Calculated properties

Within DFT (PBEsol), BaPdPbSi2 in I4mm (on the lattice of BaPdGeSi2) is found to have a density of states within about 0.2 eV of the Fermi level of 0.329 states/eV per atom. Within MS1, YLaPdCu in F-43m is found to have a density of states within about 0.2 eV of the Fermi level of 0.685 states/eV per atom and a mean Fermi velocity of 4.721 10⁵ m/s. GdSnAl3 in I4mm was studied in hybrid DFT (HSE06), where its density of states within about 0.2 eV of the Fermi level equals 0.474 states/eV per atom, its spin polarisation near the Fermi level equals 24.94 % and its largest spin moment on one atom equals 7.216 μB. Ti4Cr in I4/m (+1.5% biaxial strain in the (001) plane) was studied in DFT (PBEsol), where its density of states within about 0.2 eV of the Fermi level equals 1.441 states/eV per atom, its energy relative to the unstrained cell equals 4.522 meV/atom and its mean in-plane stress, positive in tension equals 3.007 GPa.